First-principles data

| Crystal | System | Theory | Remark | ²⁷Al Fermi contact coupling A_iso [MHz] | ²⁷Al anisotropic hyperfine constant b (A∥ = a + 2b) [MHz] |
|---|---|---|---|---|---|
| α-Al2O3 | C–Cl defect pair (C_O–Cl_O), charge 0, spin 1/2, about C1 symmetry, nucleus: Al with 5 O at 1.89 to 2.06 Å and 1 C at 1.91 Å, 1.91 Å from the atom with the most spin | HSE06 | the isotropic part lacks core polarization | -16.6 | 2.74 |
| wurtzite AlN | Ta substitutional on Al, charge +1, spin 1/2, about Cs symmetry, nucleus: Al with 4 N at 1.86 to 1.93 Å, 2.99 Å from the atom with the most spin, mean of 2 alike | PBEsol on HSE06 geometries | the isotropic part lacks core polarization | 9.13 | 0.36 |